Calculated properties

* Cr₂InMnO₆ in P1: r2SCAN+U isochoric specific heat at 298 K 0.503 J/(g K)